First-principles data

DFT-PBE predicts that a neutral S interstitial in rock-salt MgS (Fm-3m) (32-atom cell) has a calculated widest DOS gap near the Fermi level E$_F$ of 2.479 eV and a calculated highest occupied to lowest unoccupied eigenvalue gap of 2.479 eV.
HSE06+D3(BJ) predicts that Al substituting for Ge in SnGeO4 (Pmn21) (1 in 4) has a calculated widest DOS gap near the Fermi level E$_F$ of 2.293 eV and a calculated highest occupied to lowest unoccupied eigenvalue gap of 0.000 eV.
HSE06@PBE predicts that HfSi$_3$O$_8$ (No. 12) has a calculated widest DOS gap near the Fermi level E$_F$ of 5.512 eV and a calculated highest occupied to lowest unoccupied eigenvalue gap of 5.512 eV.
AM05 gives Si substituting for N (site 3 of 8) in Ga3V3N8 (Pm) (1 in 16) a calculated widest DOS gap near the Fermi level E$_F$ of 0.361 eV and a calculated highest occupied to lowest unoccupied eigenvalue gap of 0.000 eV.
DFT-r2SCAN gives Ga$_{\mathrm{Cd}}$ in ordered Mg$_{0.5}$Cd$_{0.25}$Zn$_{0.25}$O (No. 38) (site fraction 1/4) a calculated widest DOS gap near the Fermi level E$_F$ of 1.992 eV and a calculated highest occupied to lowest unoccupied eigenvalue gap of 0.000 eV.
vdW-DF-cx predicts that Pb$_{\mathrm{Y}}$ in lanthanum yttrium oxide (No. 156) (site fraction 1/6) has a calculated widest DOS gap near the Fermi level E$_F$ of 2.909 eV and a calculated highest occupied to lowest unoccupied eigenvalue gap of 0.096 eV.
Experimentally, Si0.5Ge0.5 (alloy, amorphous) has an optical gap of 1.45 eV (film, hydrogenated a-Si,Ge:H, about 50 at.% Ge, glow discharge, Tauc plot). DFT-r2SCAN predicts that neutral Si$_{\mathrm{Ge}}$ (site 3 of 4) in ordered Si$_{0.5}$Ge$_{0.5}$ (No. 6) (periodic cell with 32 atoms) has a calculated widest DOS gap near the Fermi level E$_F$ of 0.577 eV and a calculated highest occupied to lowest unoccupied eigenvalue gap of 0.577 eV.
r2SCAN+rVV10 gives Se substituting for I (6-fold site) in KYF2I2 (R3m) (1 in 8) (remark: doubtful: the moment doesn't fit the electron count, so bands are partly filled on this k-mesh) a calculated widest DOS gap near the Fermi level E$_F$ of 1.245 eV and a calculated highest occupied to lowest unoccupied eigenvalue gap of 0.000 eV.